tetragonal BiLiRb2Cl6 in P4/mmm, no. 123 / PBE+D3(BJ) / directional harmonic mean hole mass ⟨1/m_h*⟩⁻¹: 0.205 m₀
orthorhombic InNaS2 in Pna2_1, no. 33 / DFT (PBEsol) / conduction-band effective mass: 0.28 m₀
InBiTe3, two-dimensional structure / DFT-LDA / calculated E_gap: 0.47 eV
YVO3 in Pm-3m / DFT (PBE) (remark: doubtful) / magnetic moment: 0.12 μB/atom
tetragonal VHfO4 in P-42_1m, no. 113, biaxially strained by +2% in the (001) plane / DFT (PBEsol) / out-of-plane strain ε_⊥ for the (001) orientation: -1.239 %
rhombohedral TiNaNBr in R3m, no. 160, biaxially strained by +3% in the (0001) plane / optB86b-vdW (remark: doubtful: the smearing may have much effect on the result) / magnetic moment: 0.25 μB/atom
rhombohedral In2GeS in R3m, no. 160 / DFT (PBE) / min. optical phonon freq. at Γ (imag. as negative): 38.39 cm^-1
hexagonal La2O3 in P6/mmm, no. 191, biaxially strained by +1% in the (0001) plane / MACE-MPA-0 (machine-learned potential) / energy relative to the unstrained structure: 2.368 meV per atom / mean in-plane normal stress in the tension-positive convention: 1.639 GPa
tetragonal Ti2ScNaO6 in P4/mmm, no. 123 / r2SCAN+rVV10 (remark: doubtful: it includes the strain energy of another functional's geometry) / heat of formation: -3.13 eV/atom
trigonal SnVS2Se2 in P3m1, no. 156, +1.6% biaxial strain in (0001), no Poisson relaxation / r2SCAN+rVV10 / magnetic moment: 0.17 μB/atom
rhombohedral In2ClBr in R-3m, no. 166 / DFT (PBEsol) (remark: doubtful) / directional harmonic mean hole mass ⟨1/m_h*⟩⁻¹: 0.239 m₀
C, two-dimensional structure, +4.8% in-plane uniaxial strain perpendicular to the shortest lattice vector, other dimensions fixed / DFT (PBE) / min. optical phonon freq. at Γ (imag. as negative): 868.1 cm^-1